Simulation summary

Q: What does r²SCAN give for AgNbZr$_{2}$ [P4/mmm, #123]?
A: The crystallographic density D$_{x}$ is 7.851 g/cm3, the mean nearest-neighbor separation is 2.952 Å, the a-axis lattice constant is 3.433 Å, the c-axis lattice parameter is 6.876 Å and the average distance from the Ag site to its 14 nearest neighbors is 3.199 Å.

Q: What does r²SCAN give for Ag (metallic silver) [Fm$\bar{3}$m, #225] ((110) plane strained biaxially by +1.5%)?
A: The crystallographic density D$_{x}$ is 10.20 g/cm3, the mean nearest-neighbor separation is 2.863 Å, the shortest Ag–neighbor distance in the first coordination shell is 2.863 Å, the longest Ag bond length in the first coordination shell is 2.946 Å and the lattice strain Δd/d$_{0}$ of the (110) planes is -1.371 %.
Measurements on unstrained Ag (Fm-3m) find a density of 10524 kg/m³, or 10.524 g/cm³ (293 K, purest).

Task: estimate the GGA-PBEsol result for PbZrO3 [R-3].
Answer: crystallographic density D$_{x}$ 7.043 g/cm3, mean nearest-neighbor separation 2.126 Å, a-axis lattice constant 5.561 Å, c-axis lattice parameter 18.30 Å and mean Zr–neighbor distance (6 nearest neighbors) 2.098 Å
In the lab, PbZrO3 (Pbam) shows a density of 8.3 g/cm³.

Task: estimate the r²SCAN result for RuGa2 [I4/mmm].
Answer: crystallographic density D$_{x}$ 9.519 g/cm3, mean nearest-neighbor separation 2.627 Å, a-axis lattice constant 3.186 Å, c-axis lattice parameter 8.266 Å and average distance from the Ga site to its 14 nearest neighbors 2.815 Å

Q: What does r²SCAN give for La2RhZnC [P4/mmm]?
A: The crystallographic density D$_{x}$ is 6.841 g/cm3, the mean nearest-neighbor separation is 2.507 Å, the a-axis lattice constant is 5.361 Å, the c-axis lattice parameter is 3.869 Å and the average distance from the Zn site to its 8 nearest neighbors is 3.306 Å.

Q: What does r²SCAN give for PbPt$_{3}$Si$_{2}$Ti$_{3}$ [Imm2, #44]?
A: The crystallographic density D$_{x}$ is 10.12 g/cm3, the mean nearest-neighbor separation is 2.502 Å, the a-axis lattice constant is 4.233 Å, the lattice constant b is 12.74 Å, the c-axis lattice parameter is 6.035 Å and the average distance from the Pb site to its 10 nearest neighbors is 2.910 Å.

Task: estimate the r²SCAN result for FeNi7 [Fm-3m].
Answer: crystallographic density D$_{x}$ 9.064 g/cm3, mean nearest-neighbor separation 2.472 Å, a-axis lattice constant 6.993 Å and average distance from the Ni site to its 12 nearest neighbors 2.472 Å

Q: What does r²SCAN give for YNi2Ge [R-3m]?
A: The crystallographic density D$_{x}$ is 7.024 g/cm3, the mean nearest-neighbor separation is 2.482 Å, the a-axis lattice constant is 4.045 Å, the c-axis lattice parameter is 13.96 Å and the average distance from the Ge site to its 6 nearest neighbors is 2.380 Å.

Task: estimate the GGA-PBEsol result for S$_{2}$SeZn$_{3}$ [Cmc2$_{1}$, #36].
Answer: crystallographic density D$_{x}$ 4.644 g/cm3, mean nearest-neighbor separation 2.340 Å, a-axis lattice constant 11.54 Å, lattice constant b 6.660 Å, c-axis lattice parameter 6.312 Å and average distance from the Zn site to its 4 nearest neighbors 2.360 Å

Q: What does HSE give for Li2AgCl3 [Immm]?
A: The crystallographic density D$_{x}$ is 3.236 g/cm3, the mean nearest-neighbor separation is 2.460 Å, the a-axis lattice constant is 3.682 Å, the lattice constant b is 5.145 Å and the average distance from the Ag site to its 8 nearest neighbors is 3.050 Å.

Q: What does r²SCAN give for Al$_{4}$CuPt$_{2}$Rh [P4mm, #99]?
A: The crystallographic density D$_{x}$ is 10.01 g/cm3, the mean nearest-neighbor separation is 2.609 Å, the a-axis lattice constant is 3.072 Å, the c-axis lattice parameter is 11.68 Å and the average distance from the Cu site to its 8 nearest neighbors is 2.597 Å.

Q: What does r²SCAN give for C$_{5}$Nb$_{2}$Si$_{2}$Ta [P3m1, #156]?
A: The crystallographic density D$_{x}$ is 6.337 g/cm3, the mean nearest-neighbor separation is 1.978 Å, the a-axis lattice constant is 3.250 Å, the c-axis lattice parameter is 13.84 Å and the average distance from the Ta site to its 4 nearest neighbors is 2.057 Å.

Task: estimate the r²SCAN+D3(BJ) result for PtSSe [P3m1, #156].
Answer: crystallographic density D$_{x}$ 8.615 g/cm3, mean nearest-neighbor separation 2.441 Å, mean S–neighbor distance (3 nearest neighbors) 2.420 Å and mean Se–neighbor distance (3 nearest neighbors) 2.483 Å

Task: estimate the r²SCAN result for ScYN2 [P2/m].
Answer: crystallographic density D$_{x}$ 5.132 g/cm3, mean nearest-neighbor separation 2.308 Å, a-axis lattice constant 5.782 Å, lattice constant b 3.332 Å, c-axis lattice parameter 8.156 Å and conventional unit cell angle β 90.04 °

Task: estimate the r²SCAN result for Pd$_{2}$SnTi [P4/mmm, #123].
Answer: crystallographic density D$_{x}$ 9.261 g/cm3, mean nearest-neighbor separation 2.750 Å, a-axis lattice constant 3.366 Å, c-axis lattice parameter 6.005 Å and average distance from the Sn site to its 14 nearest neighbors 3.049 Å

Task: estimate the r²SCAN result for Pb3GeO8 [R-3].
Answer: crystallographic density D$_{x}$ 9.723 g/cm3, mean nearest-neighbor separation 2.005 Å, a-axis lattice constant 7.263 Å, c-axis lattice parameter 9.221 Å, mean Pb–neighbor distance (6 nearest neighbors) 2.196 Å and mean Ge–neighbor distance (6 nearest neighbors) 1.929 Å

Task: estimate the r²SCAN result for Cu2In4SbPS4 [C222].
Answer: crystallographic density D$_{x}$ 4.987 g/cm3, mean nearest-neighbor separation 2.459 Å, a-axis lattice constant 5.868 Å, lattice constant b 16.79 Å, c-axis lattice parameter 5.864 Å and average distance from the S site to its 4 nearest neighbors 2.444 Å

Q: What does r²SCAN give for Cu$_{4}$S$_{2}$SeSn$_{2}$Te$_{3}$ [P1, #1]?
A: The crystallographic density D$_{x}$ is 5.696 g/cm3, the mean nearest-neighbor separation is 2.405 Å, the a-axis lattice constant is 6.783 Å, the lattice constant b is 7.064 Å, the c-axis lattice parameter is 7.112 Å and the mean Se–neighbor distance (4 nearest neighbors) is 2.473 Å.

Q: What does HSE give for Li$_{3}$PO$_{4}$ (lithium orthophosphate) [P$\bar{4}$3m, #215]?
A: The crystallographic density D$_{x}$ is 1.567 g/cm3, the mean nearest-neighbor separation is 1.721 Å, the a-axis lattice constant is 4.969 Å and the mean first-shell distance at the O site is 1.535 Å.
When Li3PO4 (β, Pmn21) is measured, the density is 2.471 g/cm³ (powder, X-ray density, XRD Rietveld refinement).

Task: estimate the GGA-PBEsol result for rock-salt stannous selenide [Fm$\bar{3}$m, #225].
Answer: crystallographic density D$_{x}$ 6.250 g/cm3, mean nearest-neighbor separation 2.972 Å, a-axis lattice constant 5.945 Å and average distance from the Se site to its 6 nearest neighbors 2.972 Å
Experimentally, it has a = 6.02 Å (halite, 298 K). Experimentally, SnSe (orthorhombic, Pnma) has a density of 6.18 g/cm³.

Q: What does r²SCAN give for AlPd$_{3}$ [I4/mmm, #139]?
A: The crystallographic density D$_{x}$ is 9.872 g/cm3, the mean nearest-neighbor separation is 2.703 Å, the a-axis lattice constant is 4.006 Å, the c-axis lattice parameter is 7.257 Å and the average distance from the Pd site to its 12 nearest neighbors is 2.746 Å.

Q: What does r²SCAN give for Ba$_{2}$H$_{8}$PdPt [C2/m, #12]?
A: The crystallographic density D$_{x}$ is 5.659 g/cm3, the mean nearest-neighbor separation is 1.837 Å, the a-axis lattice constant is 8.692 Å, the lattice constant b is 5.098 Å, the c-axis lattice parameter is 8.698 Å and the conventional unit cell angle β is 117.2 °.

Task: estimate the r²SCAN result for ClHTl [I4/mmm, #139].
Answer: crystallographic density D$_{x}$ 4.551 g/cm3, a-axis lattice constant 4.417 Å and average distance from the Tl site to its 5 nearest neighbors 3.125 Å

Q: What does r²SCAN+D3(BJ) give for InS$_{2}$Se [P1, #1]?
A: The crystallographic density D$_{x}$ is 4.118 g/cm3, the mean nearest-neighbor separation is 2.328 Å, the a-axis lattice constant is 3.973 Å, the lattice constant b is 6.691 Å, the c-axis lattice parameter is 8.529 Å and the mean Se–neighbor distance (2 nearest neighbors) is 2.330 Å.